Calculated properties

When ScCu2Si2 [I4/mmm, No. 139] is calculated with r2SCAN, the enthalpy of formation is -0.5 eV atom⁻¹.
When YRe4Al8 [I4/mmm] is calculated with r2SCAN, the enthalpy of formation is -0.4 eV atom⁻¹.